Computed values

cubic BN (F-43m) doped with Sn on 1.56% of the B sites (1.3×10²¹ cm⁻³) (neutral dopants arranged periodically, cell fixed to the undoped r2SCAN cell) was studied in r2SCAN meta-GGA (remark: not checked against measurements), where its change in Fermi level penetration into the conduction band caused by the spin–orbit interaction (undoped host, rigid-band model, matched electron concentration) equals 0.000 eV. MgZnO2:Mo (Pmc2₁, No. 26) with Mo substituting for 3.12% of the Zn (6.6×10²⁰ cm⁻³) (ordered alloy, periodic array of neutral dopants, at the undoped r2SCAN lattice, site symmetry 1) was studied in r2SCAN meta-GGA (remark: not checked against measurements; another form is close in energy, and other methods may prefer it), where its change in Fermi level penetration into the conduction band caused by the spin–orbit interaction (undoped host, rigid-band model, matched electron concentration) equals 0.000 eV.